{"compound": "TaZnGaSi", "space_group": "I-4m2, no. 119", "method": "SCAN", "electronic density of states near the Fermi level (within about 0.2 eV) [states/eV per atom]": 0.364, "average electron speed at the Fermi level [10⁵ m/s]": 4.713}